Calculated properties

Task: estimate the r2SCAN+rVV10 result for Sr₂Ca₂InSb (space group P2₁/m).
Answer: ΔH_f -0.78 eV per atom